DFT results

Crystal; System; Theory; Remark; Solute-to-nearest-Co distance for the As solute [Å]; Solute-to-nearest-Si distance for the As solute [Å]; Solute-to-nearest-Ta distance for the As solute [Å]; net Bader charge of the As solute [e]; V_Vor(As solute) [Å^3]
As substituting for Si at the coincidence interface of B20 CoSi(001) with Ta-terminated WC-type TaN(0001); most stable solute position, Γ = 1/1.54 atoms/nm², 8:21 interface supercell, twisted by 0°, TaN lattice strained -0.5% and -1.5%; r²SCAN; "an idealized interface, with no sites tried inside the TaN; the host has moments that may be an artifact; the interface was relaxed in a higher electronic state"; 2.32; 2.56; 2.66; -0.47; 13.2